With RPBE//r²SCAN+rVV10, we obtain for the reaction MoOCl4 → MoOCl3* + Cl* on H-terminated Ru(0001) with one H atom in every fcc hollow (1.01 nm² surface unit cell) (remark: r2SCAN+rVV10 missed its lab check on barriers; the saddle may be that of another motion) a TS energy relative to separated reactants of 0.83 eV.

With ωB97M-V//r²SCAN+rVV10, we obtain for the reaction O-H* + HfCl4 → O-HfCl3* + HCl at a full inhibitor layer of CF3C2H4SH (bound by CF3C2H4SH + OH* → C3H4SF3* + H2O; 3.3 per nm²), less one molecule per cell, on a-HfO₂ with a surface OH coverage of 6.7 per nm² (1.19 nm² surface unit cell) (remark: not checked against measurements; one patch of a glass that a learned potential made) a TS energy relative to separated reactants of -0.69 eV, a reaction barrier from the adsorbed state of 0.96 eV, an increase in TS energy caused by the inhibitor, relative to the uninhibited surface, each at its best site of 0.91 eV, a ΔE_r for forming the adsorbed products from the non-interacting reactants of -0.90 eV and an E(separated products) − E(separated reactants) of -0.62 eV.

With optB88-vdW//r²SCAN+rVV10, we obtain for the reaction Ru(tmm)(CO)3 → Ru(tmm)(CO)2* + CO* (Ru(tmm)(CO)3 = tricarbonyl(trimethylenemethane)ruthenium) at a full inhibitor layer of (dimethylamino)trimethylsilane (bound by SiMe3(NMe2) → SiC5H14N* + ½ H2; 2.0 per nm²) on bare Cu(100) surface (1.01 nm² surface unit cell) (remark: not checked against measurements) a TS energy relative to separated reactants of 1.09 eV, a reaction barrier from the adsorbed state of 1.83 eV, an increase in TS energy caused by the inhibitor, relative to the uninhibited surface, each at its best site of 1.56 eV and a ΔE_r for forming the adsorbed products from the non-interacting reactants of 0.57 eV.

With rev-vdW-DF2//r²SCAN+rVV10, we obtain for the reaction [C3H4F3S]* + MoCl5 → Cl* + [C3H4F3S]MoCl4 at a full inhibitor layer of CF3C2H4SH (bound by CF3C2H4SH → C3H4SF3* + ½ H2; 5.9 per nm²) on bare Mo(110) surface (1.54 nm² surface unit cell) (remark: not checked against measurements; a structure isn't fully relaxed; the top may be a constrained point on the way into the layer) a TS energy relative to separated reactants of 4.95 eV.

Calculations on the reaction MoO2Cl2 → MoO2Cl* + Cl* at a full inhibitor layer of benzaldehyde (bound by benzaldehyde → benzaldehyde*; 2.2 per nm²) on clean TiN(100) (1.78 nm² surface unit cell) with optB88-vdW//r²SCAN+rVV10 (remark: not checked against measurements; from a constrained structure, not a true saddle; the inhibitors move aside, over an unknown barrier) yield a TS energy relative to separated reactants of -2.68 eV and an increase in TS energy caused by the inhibitor, relative to the uninhibited surface, each at its best site of 0.80 eV.

With rev-vdW-DF2//r²SCAN+rVV10, we obtain for the reaction Mo(NMe2)4 → Mo(NMe2)3* + NMe2* (Mo(NMe2)4 = tetrakis(dimethylamido)molybdenum) at a full inhibitor layer of butanethiol (bound by BuSH → C4H9S* + ½ H2; 6.1 per nm²), less one molecule per cell, on bare W(110) surface (1.48 nm² surface unit cell) (remark: not checked against measurements; from a constrained structure, not a true saddle; its electronic state is in doubt; the reference layer relaxed to a lower form) a TS energy relative to separated reactants of 6.79 eV, a reaction barrier from the adsorbed state of 7.29 eV and an increase in TS energy caused by the inhibitor, relative to the uninhibited surface, each at its best site of 11.03 eV.

With HSE06-D3(BJ)//r²SCAN+rVV10, we obtain for the reaction O-H* + Ir(MeCp)(chd) → O-Ir(MeCp)(chd·H)* (Ir(MeCp)(chd) = (1,3-cyclohexadiene)(methylcyclopentadienyl)iridium) at a full inhibitor layer of (dimethylamino)trimethylsilane (bound by SiMe3(NMe2) + H* → SiC3H9* + C2H7N; 2.8 per nm²) on a-SiO₂ with a surface OH coverage of 4.1 per nm² (1.45 nm² surface unit cell) (remark: not checked against measurements; from a constrained structure, not a true saddle; one patch of a glass that a learned potential made; the slab has a lower form) a TS energy relative to separated reactants of 5.08 eV, a reaction barrier from the adsorbed state of 5.76 eV and an increase in TS energy caused by the inhibitor, relative to the uninhibited surface, each at its best site of 5.15 eV.

With rev-vdW-DF2//r²SCAN+rVV10, we obtain for the reaction N-H* + Ru(EtCp)2 → N-Ru(EtCp)* + EtCpH (Ru(EtCp)2 = bis(ethylcyclopentadienyl)ruthenium) at a full inhibitor layer of 1,2-ethanedithiol (bound by ethanedithiol + NH2* → C2H5S2* + NH3; 3.4 per nm²), less one molecule per cell, on a-Si₃N₄ with 4.3 NH₂/nm² and 4.3 NH/nm² (1.16 nm² surface unit cell) (remark: not checked against measurements; a lower path may exist; an unconfirmed saddle; its edge-sharing tetrahedra may be unusually reactive; one patch of a glass that a learned potential made; the reference layer relaxed to a lower form; the slab has a lower form) a TS energy relative to separated reactants of 2.16 eV, a reaction barrier from the adsorbed state of 2.95 eV and an increase in TS energy caused by the inhibitor, relative to the uninhibited surface, each at its best site of 0.54 eV.